Within G₀W₀@r2SCAN + r2SCAN relaxation energies, As at an interstitial site (As_i) in cubic boron nitride (remark: a lower state may be missing; not converged with the cell's size; the host's gap may be too narrow; the guest may have taken a host atom's site; a doubtful quasiparticle; not checked against measurements) is found to have an acceptor ionization energy (0/-) of 3.56 eV.

interstitial Zn in amorphous SiO2 (ensemble mean over amorphous models, lowest-energy site in each) was studied in DD-PBE0 on r2SCAN geometries (remark: not checked against measurements; a learned potential made the glass), where its transition level (2+/0) above Ev equals 5.26 eV.

Within HSE, Cr at an interstitial site (Cr_i) in polar orthorhombic hafnium oxide in Pca2_1, No. 29 (remark: a lower state may be missing; less sure for a partly filled d or f shell; the host's gap may be too narrow; this method missed its lab check) is found to have a transition level (4+/3+) above Ev of 0.74 eV, a transition level (4+/3+) below Ec of 5.33 eV, a triple donor level (3+/2+) above Ev of 3.66 eV, a triple donor level (3+/2+) below Ec of 2.41 eV, a double donor level (2+/+) above Ev of 4.08 eV and a double donor level (2+/+) below Ec of 1.99 eV.

Within r2SCAN with HSE06 band edges, B at the Ti position (B_Ti) in anatase titanium dioxide in I4_1/amd, No. 141 (remark: the host's gap is unsure; the carriers probably lie mostly on the host's atoms; this method missed its lab check) is found to have a triple donor level (3+/2+) above Ev of 0.99 eV and a triple donor level (3+/2+) below Ec of 2.65 eV.

Within HSE, a pair made of B at the C position and B at the C position (B_C–B_C) in 3C-silicon carbide in F-43m, No. 216 (lowest-energy configuration for each charge state) (remark: not checked against measurements) is found to have a donor level (+/0) above Ev of 0.09 eV, a pressure coefficient of the energy separation from the VBM up to the (+1/0) level of 0 meV/GPa and a pressure coefficient of the energy separation from the (+1/0) level up to the CBM of -3 meV/GPa.

Within G₀W₀@r2SCAN + r2SCAN relaxation energies, Ru at the Ti position (Ru_Ti) in rhombohedral PZT 50/50 in R3m, No. 160 (remark: less sure for a partly filled d or f shell; a charge may not be stable; the host's gap is unsure; a doubtful quasiparticle; not converged with the cell's size; not checked against measurements) is found to have a transition level (4+/3+) above Ev of 0.43 eV.

Within r2SCAN+rVV10, ZrNCl (β form, freestanding monolayer) with N in place of one Cl atom (remark: such values missed their lab check) is found to have a double donor level (2+/+) above Ev of -0.22 eV, a double donor level (2+/+) below Ec of 2.42 eV, an ε(+2/+1) vs. vacuum of -7.17 eV, a donor level (+/0) above Ev of 0.93 eV, a donor ionization energy (+/0) of 1.26 eV and an ε(+1/0) vs. vacuum of -6.02 eV.

C at the In position (C_In) in ZB indium phosphide was studied in HSE (remark: this method missed its lab check), where its donor level (+/0) above Ev equals 1.03 eV and its donor ionization energy (+/0) equals 0.39 eV.